Calculated properties

At the GFN1-xTB (tight binding) level, Ga4P3Bi (I-42m) shows a lowest optical-branch frequency at the BZ center (negative for an imaginary mode) of 57.83 cm⁻¹.
According to r2SCAN+rVV10, MoW2Se4Te2 (P3m1) has a crystal density of 8.325 g/cm3, a mean nearest-neighbor separation of 2.595 angstrom, a cell length a of 3.371 angstrom, a length of lattice vector c of 20.97 angstrom and an average Mo-site bond length (6 nearest neighbors) of 2.693 angstrom.
According to DFT (PBEsol), Ca2Cu2CoO2S2 (I4/mmm) has a crystal density of 4.887 g/cm3, a mean nearest-neighbor separation of 2.222 angstrom, a cell length a of 3.734 angstrom, a length of lattice vector c of 17.66 angstrom and an average Ca-site bond length (4 nearest neighbors) of 2.447 angstrom.
At the MACE-MPA-0 (machine-learned potential) level, Sc3CoIn (P63/mmc) (remark: without LO-TO splitting) shows a top zone-centre optical mode of 258 cm⁻¹.
At the CHGNet 0.3.0+D3(BJ) (machine-learned potential) level, VS2H (R3m) (uniaxial strain ∥ [1-100]: +3%) (remark: doubtful: it relaxed to a cell whose proportions differ from the given one's by over 8%) shows a cell volume per atom of 12.4 Å³ per atom.
According to DFT (PBEsol), ScTa6Nb2 (P-3m1) has a cell volume per atom of 18.0 Å³ per atom.
At the PBE+U level, MnFeO2F2 (Pmc21) shows a cell length a of 3.209 angstrom, a lattice constant b of 6.568 angstrom and a length of lattice vector c of 6.438 angstrom.
At the r2SCAN meta-GGA level, Sr4CdS5 (I4/mmm) shows a second-order elastic constant C13 of 24.05 GPa, a second-order elastic constant C33 of 120.3 GPa, a second-order elastic constant C44 of 26.43 GPa, a Hill-averaged Poisson ratio of 0.243, a polycrystalline longitudinal elastic wave velocity v_l of 5.035 km s⁻¹ and an aggregate shear-wave velocity V_S of 2.932 km s⁻¹.